DFT results

* Ag2AuSn (space group P3m1, No. 156): PBEsol lattice constant a 3.029 Å, lattice constant c 9.469 Å, density 11.72 g/cm³, mean distance to the nearest neighbour 2.882 Å, shortest distance from Ag to its first shell of neighbours 2.829 Å, longest distance from Ag to its first shell of neighbours 3.081 Å